Calculated properties

G0W0@ωB97X-D3(BJ)//ωB97X-D3(BJ) run on gaseous SnMe(OH), name: hydroxo(methyl)tin (remark: not checked against measurements) finished: electron binding energy of occupied level 8, numbered downward from the highest with degenerate levels taken together = 22.0 eV, electron binding energy of occupied level 9, numbered downward from the highest with degenerate levels taken together = 29.6 eV